Computed values

Formula  Space group  System  Theory  Remark  Result  observed
SnBi<sub>2</sub>ZrO<sub>6</sub>  No. 146  -  DFT (PBEsol)  -  theoretical minimum direct band gap 1.758 eV  -
Hf<sub>2</sub>Zr<sub>2</sub>S<sub>7</sub>Se  No. 156  +1% uniaxial strain along [0001]  r2SCAN meta-GGA  -  theoretical band gap E<sub>g</sub> 0.8 eV  -
Hf<sub>4</sub>MnCu  No. 123  -1% uniaxial strain along [100]  DFT (PBEsol)  -  net magnetization 0.1 μB per atom  -
rock-salt cadmium selenide  -  -1.5% uniaxial strain along [001]  WC  -  DOS within ~0.2 eV of E<sub>F</sub> 0.316 states/eV per atom; Fermi velocity averaged over the Fermi surface 4.099 10⁵ m/s  -
Pt<sub>7</sub>Co  No. 139  -  r2SCAN meta-GGA  not the ground state  net magnetization 0.0 μB per atom  -
Ti<sub>7</sub>Bi  No. 139  -1.5% biaxial strain in the (110) plane  r2SCAN meta-GGA  -  (110) out-of-plane strain 0.829 %  -
Ni (nickel)  No. 166  -  HSE06 hybrid DFT  -  net magnetization 0.8 μB per atom  Ni (fcc): saturation moment per atom = 0.62 μB (total moment, extrapolated to 0 K, spontaneous magnetisation)
LaPS  Pnma  +1.5% uniaxial strain along [100]  DFT (PBEsol)  doubtful: the gap is so narrow that the bands may be inverted  hole effective mass (harmonic mean over directions) 1.935 mₑ  -
Fe<sub>2</sub>Pt<sub>2</sub>PdNi  No. 99  -  PET-OMat-S (machine-learned potential)  -  E<sub>f</sub> -0.1 eV per atom  -
WTa2Mo2C5  R3m  -  r2SCAN meta-GGA  -  volume per atom 11 Å³/atom  -
TiSnPtTe<sub>6</sub>  No. 8  -3.6% biaxial strain in the (010) plane, other dimensions held  MGGAC  -  DOS within ~0.2 eV of E<sub>F</sub> 0.077 states/eV per atom  -
TiMnAu<sub>6</sub>  No. 12  -  HSEsol  -  net magnetization 0.7 μB per atom  -